Simulation summary

At the r²SCAN with HSE06 band edges level, largely disordered Sc3Ni on amorphous Al2O3 with 7 O/nm² between them (remark: a learned potential made the glass; doubtful) shows a hole Schottky barrier of 5.21 eV. According to r²SCAN, a LaRh2/Si (110) stack has an interface energy of -0.83 J/m^2. According to r²SCAN+rVV10 with HSE06 band edges, Pnma BaI2(001) on Pnma BaCl2(001) has a valence band step from BaCl2 to BaI2 of 2.29 eV and a conduction band step from BaCl2 to BaI2 of -0.07 eV. According to r²SCAN+rVV10, Fm-3m LaMg3 (110) deposited on Ia-3 In2O3 (110) has a minimum atom–atom distance between film and substrate of 1.96 Å and an interface dipole of -0.20 eV. At the a dielectric-dependent hybrid + spin-orbit coupling level, a β-Al0.5In0.25Ga1.25O3/β-AlIn0.5Ga0.5O3 heterostructure, pseudomorphic on β-AlIn0.5Ga0.5O3(001) (remark: this method failed a lab check: barrier for holes) shows a valence band step from β-AlIn0.5Ga0.5O3 to β-Al0.5In0.25Ga1.25O3 of 0.128 eV. At the r²SCAN+rVV10 level, Fm-3m HoTe (100) deposited on P-3m1 Ho2O2Se (01-11) (remark: this method failed a lab check: work of separation) shows a separation work of 0.44 J/m^2. At the r²SCAN+rVV10 with HSE06 band edges level, Cmc21 Al4CO4(110) on F-43m ZnS(110) shows a valence band step from ZnS to Al4CO4 of -0.41 eV and a conduction band step from ZnS to Al4CO4 of 1.39 eV. At the r²SCAN level, crystalline MoC/a-ZrO2, with 2 O/nm² at the interface (remark: a learned potential made the glass; this method failed its lab check) shows an effective workfunction Φ_eff of 4.152 eV.